DFT results

Within DFT (r2SCAN), a (11-1)-oriented surface of β-Zn2P2O7 (C2/m) (a half-occupied layer of O termination above a half-occupied layer of O and P) is found to have an outer atoms move out from slab middle (O) of -0.49 Å.
The P_Si–V_Si center in tetragonal ZrSiO4 (I41/amd) was studied in PBE0 (remark: P_Si–v_Si can rearrange into a lower defect; v_Si can rearrange into a lower defect), where its binding energy (positive if they attract) (P_Si(+1) + v_Si(-4) → P_Si–v_Si(-3)) equals 1.07 eV.